First-principles data

CH₇N₇O₄ (Pc, No. 7), biaxially strained by +2.4% in the (001) plane by r2SCAN+D3(BJ) → calculated minimum direct band gap 2.829 eV
RuSi₂ (P4/mmm, No. 123) by r2SCAN meta-GGA → unit-cell parameter a 2.863 Å, cell parameter along the c axis 5.233 Å, ρ 6.087 g cm⁻³, mean NN distance 2.377 Å
Mg2ZrTiO6 (R3) by PBEsol+DMFT → largest lasting magnetic moment of any d shell in the paramagnetic regime 0.000 μ_B, max. instantaneous d moment 1.158 μ_B
Ru₃Ir₂Ni₂ (R3̄m, No. 166), biaxially strained by +2% in the (101̄0) plane by DFT (PBEsol) → volume 13.2 Å3/atom
Ba₅SnS₆ (C2/m, No. 12) by AM05 (remark: doubtful) → CBM effective mass 0.43 mₑ
Li₄Ag₃ (I4/mmm, No. 139) by PET-OMAD-S (machine-learned potential) → C11 40.13 GPa, C12 42.25 GPa, C13 31.25 GPa, C33 46.65 GPa, C44 28.03 GPa
SrAgIn (P6̄2m, No. 189) by r2SCAN meta-GGA → bulk modulus B0 43 GPa
Sr4CaSnS6 (C2/m) by DFT (PBEsol) → formation enthalpy -1.88 eV per atom
TiMoReS₆ (P3m1, No. 156) by DFT-LDA → net magnetic moment μ 0.00 μ_B/atom
AgSmSe₂ (R3̄m, No. 166), lattice fixed to that of NaSmSe₂ by mBEEF → calculated electronic band gap 0.00 eV
LiBiOSe (P4/nmm) by HSE06 hybrid DFT → calculated electronic band gap 1.98 eV
Ti₂PtSiGe (Pmc2₁, No. 26) by HISS+SOC → calculated electronic band gap 0.00 eV
Ti₃Mo₅ (P4/mmm, No. 123), biaxially strained by +2.4% in the (110) plane by r2SCAN+SOC → calculated electronic band gap 0.00 eV
Ir₈Si (I4/mmm, No. 139), lattice fixed to that of Ni₈Si by r2SCAN meta-GGA → bulk modulus B0 1217 GPa
CuAgB₂Se₄ (I4̄, No. 82), biaxially strained by +1.5% in the (001) plane by r2SCAN meta-GGA → volume 18.2 Å3/atom
CuNiCl₃I (P1, No. 1) by DFT (PBEsol) (remark: not the ground state) → volume 26.3 Å3/atom
SnMoS₄, 2D sheet, isotropic in-plane strain of +1.6% by HSE12s → calculated minimum direct band gap 0.275 eV
BaSr3Pd (I4mm) by PET-MAD-S 1.6 (machine-learned potential) → formation enthalpy -0.27 eV per atom
alpha-carbon tetrafluoride, at 8 GPa by HLE17 → calculated minimum direct band gap 12.17 eV
Li₂MgSiS₄ (I4̄, No. 82), biaxially strained by -2% in the (001) plane by r2SCAN meta-GGA → volume 19.9 Å3/atom
Ir2HgGa (Fm-3m) by r2SCAN meta-GGA → C44 4.30 GPa, Poisson's ratio (Voigt–Reuss–Hill average) 0.472, polycrystalline longitudinal sound velocity 3.674 km s⁻¹, speed of sound (shear waves, polycrystal) 0.844 km s⁻¹, Debye temperature (elastic) 114.7 K
CsRbK₂Pt₂Te₄ (C2, No. 5), biaxially strained by +0.5% in the (010) plane by HSE06 hybrid DFT → unit-cell parameter a 9.169 Å, lattice constant b 10.73 Å, cell parameter along the c axis 8.073 Å, ρ 5.580 g cm⁻³, mean NN distance 3.042 Å, shortest Pt–neighbor distance in the first coordination shell 2.649 Å
Ta₅Al₂C₃ (R3̄m, No. 166) by SevenNet-l3i5 (machine-learned potential) → polycrystalline shear modulus in the Voigt-Reuss-Hill approximation 77.24 GPa, E_VRH 204.6 GPa, C11 290.0 GPa, C12 138.3 GPa, C13 149.7 GPa, C33 291.3 GPa
VTaS₄ (Pnc2, No. 30) by r2SCAN meta-GGA → volume 18.3 Å3/atom